Computed values

Crystal & Space group & System & Method & Remark & Result \\
\hline
trigonal WMo$_3$Se$_4$Te$_4$ & P3m1, No. 156 & substitutional Bi impurity at the Te site (site 2 of 4), 1 in 12 & r2SCAN+rVV10 & doubtful: the moment doesn't fit the electron count, so bands are partly filled on this k-mesh & net spin moment of the cell 0.749 μB; largest spin moment on one atom 0.119 μB \\
orthorhombic MgZnF$_4$ & Cmmm, No. 65 & substitutional In impurity at the Zn site, 1 in 4 & HSE & doubtful & net spin moment of the cell 0.997 μB \\
cubic RbKTiCl$_6$ & F-43m, No. 216 & substitutional vanadium impurity at the Ti site, 1 in 4 & r²SCAN & - & net spin moment of the cell 1 μB; largest spin moment on one atom 1.063 μB \\
Al4As3Sb & Pmm2 & Te substituting for Sb, 1 in 4 & GGA-PBE & doubtful & net spin moment of the cell 0.054 μB; largest spin moment on one atom 0.006 μB \\
monoclinic GeSi$_{11}$ & Cm, No. 8 & neutral vacant Si site (site 1 of 11), 36-atom cell & r²SCAN & doubtful & net spin moment of the cell 0.499 μB; largest spin moment on one atom 0.156 μB \\
monoclinic sodium hydrosulfide (NaHS) & P2$_1$/m, No. 11 & neutral vacant H site, 36-atom cell & LDA & - & net spin moment of the cell 1 μB; largest spin moment on one atom 0.348 μB \\
ScIn3O6 & R3 & Cd substituting for In (site 2 of 3), 16.7% Cd & mBJ & - & net spin moment of the cell 1 μB; largest spin moment on one atom 0.232 μB \\
trigonal GaAlSb$_2$ & P3m1, No. 156 & neutral vacant Sb site (next to 1 Al and 3 Ga), 36-atom cell & HSE & doubtful & net spin moment of the cell 1 μB \\
monoclinic GaAl$_2$N$_3$ & Cm, No. 8 & neutral vacant Ga site (site 2 of 2), 24-atom cell & LDA & - & net spin moment of the cell 2.99 μB; largest spin moment on one atom 0.629 μB \\
β-silicon nitride & - & neutral vacant N site (site 2 of 2), 28-atom cell & GGA-PBE & - & net spin moment of the cell 1 μB; largest spin moment on one atom 0.109 μB \\
monoclinic Cs$_2$MnTe$_2$ & C2/c, No. 15 & substitutional Ag impurity at the Mn site, 1 in 6 & r²SCAN & - & net spin moment of the cell 4 μB; largest spin moment on one atom 4.347 μB \\
orthorhombic LaSeBr & Pnma, No. 62 & substitutional S impurity at the Br site, 25% S & GGA-PBE & - & net spin moment of the cell 0.964 μB; largest spin moment on one atom 0.349 μB \\
La5YO9 & Cm & N substituting for O (site 1 of 9), 1 in 18 & r²SCAN & - & net spin moment of the cell 1 μB; largest spin moment on one atom 0.680 μB \\
GeCrTe$_3$ & - & neutral Te antisite on the Cr site in a sheet, 30-atom cell & GGA-PBEsol & - & net spin moment of the cell 14 μB; largest spin moment on one atom 2.683 μB \\
Cu3Ni5 & I4/mmm & Mn substituting for Cu (next to 4 Cu and 8 Ni), 16.7% Mn & GGA-PBE & - & net spin moment of the cell 7.968 μB; largest spin moment on one atom 3.340 μB \\
orthorhombic LiV$_2$O$_5$ & Pnma, No. 62 & substitutional Mo impurity at the vanadium site (8-fold site), 1 in 8 & GGA-PBEsol & - & net spin moment of the cell 5 μB; largest spin moment on one atom 1.094 μB \\